Computed values

crystal & space group & case & theory & remark & result & lab value \\
\hline
Ni2Pt4Si3 & Amm2 & - & AM05 & - & density of states N(E) averaged over approximately E_F ± 0.4 eV 0.291 states/eV per atom & - \\
manganese sulfide (MnS2) & Fd-3m, cubic & - & DFT (PBEsol) & - & density of states N(E) averaged over approximately E_F ± 0.4 eV 0.395 states/eV per atom; spin polarization near the Fermi level -9.47 %; largest atomic spin magnetic moment 2.626 μB & MnS2 (Pa-3): ordered moment = 5 μB (for Mn, 4.2 K) \\
YB6 & Pm-3m & neutral B vacancy, 28-atom cell & DFT (PBE) & - & density of states N(E) averaged over approximately E_F ± 0.4 eV 0.152 states/eV per atom & - \\
vanadium tantalum carbide (VTaC2) & P4/mmm, tetragonal & substitutional tungsten on the vanadium site, W doping level: 25% & MS2 & - & density of states N(E) averaged over approximately E_F ± 0.4 eV 0.470 states/eV per atom & - \\
body-centered cubic Nb & - & neutral interstitial nitrogen, periodic cell with 32 atoms & DFT (PBEsol) & - & density of states N(E) averaged over approximately E_F ± 0.4 eV 1.168 states/eV per atom & - \\
silver subfluoride (Ag2F) & P-3m1 & - & DFT (PBE) & - & density of states N(E) averaged over approximately E_F ± 0.4 eV 0.129 states/eV per atom & - \\
NbWSe2Te2 & P-6m2, hexagonal & - & r²SCAN+rVV10 & doubtful & density of states N(E) averaged over approximately E_F ± 0.4 eV 0.474 states/eV per atom & - \\
intermetallic Au2AgPd5In2 & Pm, monoclinic & - & DFT (PBEsol) & - & density of states N(E) averaged over approximately E_F ± 0.4 eV 0.460 states/eV per atom; energy relative to the composition-weighted average of AuAg3In and AuPd3In in their R3m forms -39.09 meV atom⁻¹ & - \\
intermetallic Ti2TaNbRu4 & R-3m, rhombohedral & - & vdW-DF-cx & - & density of states N(E) averaged over approximately E_F ± 0.4 eV 1.163 states/eV per atom & - \\
Pd4SiGe3 & Pm & - & DFT (PBE) & - & density of states N(E) averaged over approximately E_F ± 0.4 eV 0.275 states/eV per atom & - \\
spinel Fe2GaO4 & - & - & PBE+U & - & density of states N(E) averaged over approximately E_F ± 0.4 eV 0.320 states/eV per atom; spin polarization near the Fermi level -100 %; largest atomic spin magnetic moment 4.147 μB & - \\
hafnium tantalum nitride (HfTaN2) & Amm2, orthorhombic & neutral nitrogen vacancy (site 1 of 2), periodic cell with 36 atoms & r2SCAN meta-GGA & - & density of states N(E) averaged over approximately E_F ± 0.4 eV 0.316 states/eV per atom & - \\